InAlP2 in P-4m2, temperature: 300 / r²SCAN+rVV10 / κL,c(300 K) from DFT (r2SCAN) + phonon BTE: 29.19 W/(m·K)
MoBO3 in R-3c, temperature: 300, mass of: Mo, mass: 45.0 / Boltzmann equation in r²SCAN+U, with Mo's mass set to 45 (remark: without scattering by spins) / r2SCAN+U Boltzmann-transport lattice thermal conductivity κ_lat at room temperature, averaged over x, y and z, with the mass of one element artificially changed: 43.51 W/(m·K) / lattice thermal conductivity along the most conductive direction at room temperature from the Boltzmann transport equation (r2SCAN+U, atomic mass of one element changed): 44.46 W/(m·K) / κ_lat along the lowest-conductivity axis (T = 300 K, BTE, r²SCAN+U, mass of one atomic species changed): 41.60 W/(m·K) / r²SCAN+U Boltzmann-transport phonon thermal conductivity anisotropy factor (maximum/minimum) at room temperature with one element's atomic mass altered: 1.07 / average isotopically pure lattice thermal conductivity at room temperature (BTE, r2SCAN+U, atomic mass of one element modified): 45.19 W/(m·K) / r²SCAN+U phonon BTE thermal conductivity in the a direction at room temperature with a modified mass for one atomic species: 44.46 W/(m·K)
Ga2BiSb(116) in I-42d / r²SCAN+rVV10 / surface energy γ: 0.65 J m-2
NbVO4 in P-42_1m / r²SCAN+U / ρ_calc: 5.19 g cm⁻³ / energy above the convex hull of competing phases: -38 meV/atom
Hf3ZrN4(10-12) in P6_3/mmc / r²SCAN / surface energy γ: 2.09 J m-2
TlPbCuGeO4 in P2_1/c / r²SCAN+U / ρ_calc: 6.91 g cm⁻³ / energy above the convex hull of competing phases: 47 meV/atom
Mg2BC in P6_3/mmc / r²SCAN / atomic volume: 11.5 Å³/atom
LiLaZn12 in Fm-3c / r²SCAN / compression modulus: 89 GPa